DFT results

With rev-vdW-DF2, we obtain for the band of the bend of OH bonded to Si (mixed with the motion of the slab's own bonds; the higher in wavenumber of 2 such; one mode per cell) at the reacting site before the step O-H* + Si(nPr)Cl3 → O-SiCl3* + C3H8 on α-cristobalite SiO2(101) with 4.9 single silanols per nm² (1.6 nm² cell) (remark: not checked against measurements) an infrared intensity (per cell, field normal to the surface) of 13 km/mol.